Computed values

PBE+D3(BJ) predicts that Al substituting for Pb in a sheet of PbO (25% Al) has a net spin magnetization integrated over the cell of 1 μB and a highest spin moment of any atom of 0.152 μB.
vdW-DF-cx gives a (100)-oriented tetragonal GeO$_{2}$ surface [P4$_{3}$2$_{1}$2, no. 96] (7.5 Å film) an E$_{surf}$ of 0.63 J/m2.
PBEsol predicts that the Hg$_\text{Ga}$ defect in tetragonal GaHf$_{2}$Sb$_{3}$ [P$\bar{4}$m2, no. 115] (1 in 4) has an a-axis length of 3.909 angstrom, a unit-cell parameter c of 8.569 angstrom, a mean distance between the dopant and its 8 nearest neighbours of 2.924 angstrom and a lattice volume change on a per-atom basis of 1.365 %.
PBE gives the (001) surface of Sc2TaNbO8 [Immm] (3.4 Å film) an electron affinity of 4.21 eV.